Ba2CuTe3 [P-4m2]
functional: r²SCAN
density: 5.39 g/cm³
energy above competing phases: 188 meV/atom
cohesive energy: 3.72 eV/atom
states at Fermi level: 0.93 per eV per atom

trigonal lead fluoride Pb2F3 [P-3, trigonal]
functional: r2SCAN+rVV10
volume: 18.8 Å³ per atom